{"compound": "(100) AuLaO₃ surface", "space_group": "P2₁/m, No. 11", "system": "7.6-Å-thick slab", "method": "DFT-PBEsol", "electron affinity [eV]": 2.58}
{"compound": "(11-20) Tl₂YNaCl₆ surface", "space_group": "R-3, No. 148", "system": "11.3-Å-thick slab", "method": "rVV10", "electron affinity [eV]": 3.43}
{"compound": "Ag2TeI6", "space_group": "P-31m", "system": "sheet, 2 layers", "method": "HISS+SOC", "electron affinity [eV]": 4.52}
{"compound": "ReZrS₄", "space_group": "C2/m, No. 12", "system": "2D slab, 2 layers thick", "method": "r²SCAN+rVV10", "electron affinity [eV]": 5.91}
{"compound": "zinc telluride", "space_group": "R-3m, No. 166", "system": "2D slab, 3 layers thick", "method": "rSCAN", "electron affinity [eV]": 4.12, "observed": "ZnTe (cubic, F-43m): electron affinity 3.53 eV (298 K)"}
{"compound": "CdMn2Br6", "space_group": "C2/m", "system": "sheet, 1 layer", "method": "DFT-HSE06", "electron affinity [eV]": 3.16}
{"compound": "(11-20) TaTlF₆ surface", "space_group": "R-3m, No. 166", "system": "7.8-Å-thick slab", "method": "MS1", "electron affinity [eV]": 3.46}
{"compound": "(100) Zn₂Hg₃Te₅ surface", "space_group": "C2, No. 5", "system": "20.0-Å-thick slab", "method": "optB88-vdW", "electron affinity [eV]": 4.74}
{"compound": "(100) lithium metazirconate surface", "space_group": "Cmmm, No. 65", "system": "6.3-Å-thick slab", "method": "DFT-PBEsol", "electron affinity [eV]": 2.69}
{"compound": "SrYAgSTe2", "space_group": "Cmcm", "system": "(010) surface, 7.1 Å film", "method": "DFT-HSE06", "electron affinity [eV]": 2.46}
{"compound": "Sr2CdO3", "space_group": "P-3m1", "system": "(10-10) surface, 12.3 Å film", "method": "DFT-r2SCAN", "electron affinity [eV]": 2.15}
{"compound": "(001) IrPTe surface", "space_group": "Pbca, No. 61", "system": "6.1-Å-thick slab", "method": "DFT-HSE06", "electron affinity [eV]": 4.02}
{"compound": "(001) silver selenate surface", "space_group": "Fddd, No. 70", "system": "9.4-Å-thick slab", "method": "HISS", "electron affinity [eV]": 4.57}
{"compound": "(10-10) BiSrNa surface", "space_group": "P-62m, No. 189", "system": "14.4-Å-thick slab", "method": "DFT-HSE06", "electron affinity [eV]": 2.51}
{"compound": "lithium ytterbium oxide", "system": "(001) surface slab, with a thickness of about 7 Å", "method": "DFT-PBEsol", "remark": "4f levels left out", "electron affinity [eV]": 1.41}
{"compound": "(001) Ru₂NaKO₆ surface", "space_group": "C2/c, No. 15", "system": "13.7-Å-thick slab", "method": "DFT-HSE06", "remark": "not the ground state; doubtful: the cells may be in different spin or electronic states, so their differences needn't come from the stated change", "electron affinity [eV]": 3.89}